Simulation summary

| Compound | Theory | Rh-Si bond length in the first product (bond formed by the reaction) [angstrom] | Rh–Si Mayer bond order in the first product (new bond) | Rh Hirshfeld charge (first product) [e] | d(H–Cl) of the new bond in the second product [angstrom] | MBO of the newly formed H–Cl bond in product 2 |
|---|---|---|---|---|---|---|
| the gas-phase silylation RhCl(CO)2 + SiH4 → Rh(SiH3)(CO)2 + HCl | ωB97X-D3(BJ) | 2.29 | 1.06 | 0.07 | 1.28 | 0.99 |